Calculated properties

Within DFT-r2SCAN, Ru2VSb (Fm-3m) is found to have a shear elastic modulus of 117 GPa and an E-modulus of 297 GPa.

Within DFT-r2SCAN, the (10-12) Cr2GaN surface (P63/mmc) is found to have an electron work function of 4.0 eV.

Within DFT-r2SCAN, GaZr2MoN5 (P21/c) is found to have a heat of formation of -1.1 eV per atom.

Ca3RuO6 (R-3) was studied in DFT-r2SCAN, where its heat of formation equals -2.4 eV per atom.

Ni2Fe3Te3 (Cmcm) was studied in DFT-r2SCAN, where its shear elastic modulus equals 27 GPa and its E-modulus equals 73 GPa.

Ba3SbAs (Pnma) was studied in r2SCAN+rVV10, where its V/N equals 44 Å^3/atom.

Nb2MoO6 (Pna21) was studied in DFT-HSE06, where its net magnetic moment μ equals 0.0 μ_B/atom.

LiMo3Se3 (P-3) was studied in DFT-HSE06, where its computed smallest direct band-gap energy E_g,dir equals 0.49 eV.

Within DFT-HSE06, K4NbB3N6 (Im-3m) is found to have a computed smallest direct band-gap energy E_g,dir of 1.79 eV.

Na15SrIn4O9F11 (Pm) was studied in DFT-r2SCAN, where its heat of formation equals -2.5 eV per atom.

Within DFT-r2SCAN, Li4HfF8 (Pnma) is found to have a compression modulus of 70 GPa.

Sc3Ti5N8 (R-3m) was studied in DFT-r2SCAN, where its α²F-weighted log-average phonon energy from r2SCAN equals 34.1 meV, its defect-free London length λ_L with the r2SCAN functional equals 47 nm, its clean-limit coherence length (r2SCAN) equals 134 nm, its relative spread of the superconducting gap Δ_k across the Fermi surface in r2SCAN equals 61 % and its twice the first moment of the Eliashberg function α²F(ω) in r2SCAN equals 1037 meV².

Within r2SCAN+rVV10, FePb2Sb (P21/m) is found to have a largest atom-resolved magnetic moment of 2.45 μ_B, a saturation magnetisation μ_0M_s of 0.00 T, an abs(P(E_F)) of 0.00 % and an E(lowest non-FM order) − E(FM) of -19 meV per magnetic atom.

Zr5FeAu2 (Cmcm) was studied in DFT-r2SCAN, where its heat of formation equals -0.3 eV per atom.

Within r2SCAN+rVV10, the (131) KTiTe2 surface (Cm) is found to have an E_surf of 0.4 J/m².

Cu2RuO3 (C2/m) was studied in DFT-r2SCAN, where its D_calc equals 6.78 g/cm³, its energy above the convex hull of competing phases equals 92 meV/atom, its atomisation energy per atom equals 4.53 eV per atom and its electronic density of states at the Fermi level N(E_F) equals 0.19 per eV per atom.

Within DFT-r2SCAN, zinc metasilicate (P212121) is found to have a net magnetic moment μ of 0.0 μ_B/atom.

Zn7FeGaO10 (R3m) was studied in r2SCAN+U, where its largest atom-resolved magnetic moment equals 3.73 μ_B, its saturation magnetisation μ_0M_s equals 0.00 T and its E(lowest non-FM order) − E(FM) equals -261 meV per magnetic atom.

Within r2SCAN+rVV10, La2Th3 (R-3m) is found to have a compression modulus of 40 GPa.

CuFeHf2O6 (R3) was studied in r2SCAN+U (remark: the magnetic order is undecided), where its net magnetic moment μ equals 0.5 μ_B/atom.

La4Co5Ru (C2/m) was studied in DFT-PBEsol, where its net magnetic moment μ equals 0.0 μ_B/atom.

Within DFT-r2SCAN, Mo3B (P2/m) is found to have a net magnetic moment μ of 0.0 μ_B/atom.

ZrCrAs (Pnma) was studied in DFT-r2SCAN, where its heat of formation equals -0.8 eV per atom.

Y2TaO5 (Cm) was studied in DFT-r2SCAN, where its V/N equals 14 Å^3/atom.